Computed values

crystal; space group; system; theory; remark; result
W2S3Se; P3m1; -; GFN1-xTB (tight binding); -; reciprocal of the direction-averaged inverse hole effective mass 0.713 m_0
Pb2HfZrO6; P4mm; 1 + 1 superlattice; PBE; -; reciprocal of the direction-averaged inverse hole effective mass 0.576 m_0
BaSrZrTiO6; Pm; 1 + 1 superlattice; r²SCAN; doubtful; reciprocal of the direction-averaged inverse hole effective mass 1.363 m_0
CsMgBr3; P63/mmc, No. 194; -; LAK; -; reciprocal of the direction-averaged inverse hole effective mass 1.377 m_0
Li4TeSeO6; P1, No. 1; superlattice with 1/1 periodicity; PBE; doubtful; reciprocal of the direction-averaged inverse hole effective mass 2.496 m_0
AgAlSeS; P-4, No. 81; superlattice with 2/2 periodicity; PBEsol; -; reciprocal of the direction-averaged inverse hole effective mass 0.532 m_0
AlGaN2; P-4m2, No. 115; superlattice with 4/4 periodicity; PBEsol+D3(BJ); -; reciprocal of the direction-averaged inverse hole effective mass 0.719 m_0
MgCd3Se2S2; P-42m, No. 111; superlattice with 2/2 periodicity; PBE; -; reciprocal of the direction-averaged inverse hole effective mass 0.340 m_0
CdMgZn2Se2S2; Cmm2, No. 35; superlattice with 1/1 periodicity; PBE; -; reciprocal of the direction-averaged inverse hole effective mass 0.361 m_0
CdHgZn2S2Se2; P3m1; 1 + 1 superlattice; PBEsol; -; "reciprocal of the direction-averaged inverse hole effective mass 0.199 m_0; shear modulus (VRH average) 21.03 GPa; Hill-averaged Young's modulus 56.70 GPa; elastic stiffness coefficient c11 89.49 GPa; elastic stiffness coefficient c12 49.46 GPa; elastic stiffness coefficient c13 42.43 GPa"
AlBP2; P3m1, No. 156; -; PBEsol; doubtful: the gap is so narrow that the bands may be inverted; reciprocal of the direction-averaged inverse hole effective mass 0.413 m_0
TaN; I41md; -; SCAN; -; reciprocal of the direction-averaged inverse hole effective mass 0.179 m_0
Li2SrTaNbO7; P4/mmm; 2 + 2 superlattice; PBEsol; -; reciprocal of the direction-averaged inverse hole effective mass 1.633 m_0
orthorhombic SiS2; Ibam, No. 72; -; PBE+D3(BJ); -; reciprocal of the direction-averaged inverse hole effective mass 1.530 m_0
Sn2Ge2SeSTe2; Pm, No. 6; superlattice with 2/2 periodicity; rev-vdW-DF2; -; reciprocal of the direction-averaged inverse hole effective mass 0.381 m_0
BaSrTiSnO6; P4/mmm, No. 123; superlattice with 2/2 periodicity; PBEsol; doubtful; reciprocal of the direction-averaged inverse hole effective mass 1.547 m_0